DFT results

| crystal | space group | theory | remark | formation energy from the elements [eV/atom] |
|---|---|---|---|---|
| Be4HgSTe4 | R3m | DFT-HSE06 | - | -0.43 |
| GaAl2N2P | P3m1 | DFT-r2SCAN | - | -0.70 |
| Mn3CoFe2 | P2/m | PET-OMat-S (machine-learned potential) | not the ground state | 0.00 |
| lithium indium sulfide | Pmn2_1 | DFT (LDA) | doubtful: it includes the strain energy of another functional's geometry | -0.94 |
| NiFeP | P4/nmm | DFT-HSE06 | doubtful: it includes the strain energy of another functional's geometry | -0.32 |
| SrPd2SiP | I4mm | r²SCAN+SOC | - | -0.87 |
| AgSrO2 | C2/m | DFT (LDA) | - | -1.78 |
| Ru2YP2 | I4/mmm | RPA@PBEsol | doubtful: it includes the strain energy of another functional's geometry | -1.04 |
| Al3Hg3Sb3SO2 | Cm | DFT-PBEsol | - | -0.44 |
| In3CuP2S2 | P-4m2 | DFT-HSE06 | - | -0.48 |
| ordered Fr2Se0.5S2.5 | Cm | DFT-r2SCAN | - | -0.95 |
| Pd5Ti3 | P4/mmm | DFT-r2SCAN | - | -0.64 |
| In6NP4As | P3m1 | LAK | - | -0.31 |
| RbLiHgF6 | P312 | DFT (LDA) | doubtful: it includes the strain energy of another functional's geometry | -1.92 |
| LaMg2Ca | Fm-3m | DFT-HSE06 | doubtful: it includes the strain energy of another functional's geometry | -0.14 |
| Ag2BaSb4 | Fddd | MS1 | doubtful: it includes the strain energy of another functional's geometry | -0.21 |